Calculated properties

Q: What does LDA give for tetragonal In<sub>5</sub>P<sub>4</sub>As (I-4m2, #119) (remark: without LO-TO splitting)?
A: The highest zone-center phonon frequency is 334 cm-1.